4H-silicon carbide, As_Si–O_C center, 4H polytype, charge +1, Cs symmetry; HSE06 at r²SCAN's lattice; mean separation of the defect's oxygen atom from 3 neighbouring silicon atoms 1.811 angstrom